1. intergranular diffusion of Ga in fcc Au along the (321)[1̄11] symmetric tilt CSL boundary (Σ7): RPBE (remark: the same calculation in r2SCAN missed its lab check) energy difference between substitutional Ga and the most stable state of Ga there 0.00 eV, relative energy of the substitutional Ga–vacancy pair on Au sites, referenced to the most stable Ga state there 0.24 eV, energy difference between the Ga interstitial or interstitialcy and the most stable state of Ga there 0.25 eV